First-principles data

Crystal; Space group; System; Functional; Remark; Result
CsNa2Bi intermetallic; P-3m1; (10-11) face, 8.9 Å thick film; sX-LDA; -; ionisation energy 2.89 eV
RhZn7 intermetallic; Fm-3m; Pt replacing Rh, 1 out of 4; PET-OMAD-S (machine-learned potential); -; ΔE_sub 0.01 eV
ordered ZnS0.25Se0.25Te0.5; P-4m2; -; r2SCAN; -; atomic volume 24.7 Å³ per atom
GaBNP; C2/m; 2D slab, 5L; HISS+SOC; -; EA 3.67 eV
YPt3P (yttrium platinum phosphide); Pm; neutral Pt-site vacancy (9-fold site), calculated in a cell of 30 atoms; HSE06; -; N(E) within ~0.4 eV of E_F 0.392 states/eV per atom
Zr2O (zirconium oxide); Pnnm; -; r2SCAN; -; "a-axis length 5.166 Å; length of lattice vector b 5.738 Å; length of lattice vector c 3.215 Å; density 6.915 g cm⁻³; mean nearest-neighbor separation 2.289 Å; shortest interatomic distance 2.289 Å"
BaPd2GeAs; I4/mmm; (100) face, 6.6 Å thick film; HSE06; doubtful: it includes the strain energy of another functional's geometry; γ_surf 0.93 J m-2
Lu2Sc4Zn5Si (lutetium scandium zinc silicide); C2/m; -; MACE-MPA-0 (machine-learned potential); -; atomic volume 19.2 Å³ per atom
MgCrO4 (magnesium chromium oxide); C2/m; -; MS0; -; "calculated largest spacing between adjacent energy levels near the Fermi level 2.764 eV; calculated ε(lowest unoccupied) − ε(highest occupied) 2.764 eV"
BaCuSi (barium copper silicide); P213; Sr replacing Ba, 1 out of 8; HSE06; -; N(E) within ~0.4 eV of E_F 0.453 states/eV per atom
Ru4Bi7Pb intermetallic; Cm; -; HSE06; -; calculated bandgap energy 0.00 eV
MgY3Zn4 intermetallic; R-3m; neutral Zn-site vacancy (8-fold site), supercell size: 32 atoms, reference: pure elements; BEEF-vdW; doubtful: it includes the strain energy of another functional's geometry; defect formation enthalpy ΔH_f 1.28 eV
TiGeO4; Cm; neutral Ti self-interstitial, supercell size: 36 atoms, reference: pure elements; PBEsol; -; defect formation enthalpy ΔH_f -0.96 eV
CuGa4Al intermetallic; I4/mcm; -; OFR2; doubtful: it includes the strain energy of another functional's geometry; enthalpy of formation -0.01 eV per atom
IrPd3As8; R-3; Sb substituting for As (next to 1 As and 3 Pd), 1 in 16; N12; doubtful: it includes the strain energy of another functional's geometry; ΔE_sub 0.10 eV
cubic perovskite BaMoO3; Pm-3m; As substituting for O, 1 in 24; PBEsol; doubtful: the cell's symmetry or starting geometry may have kept it from a lower structure; ΔE_sub 7.13 eV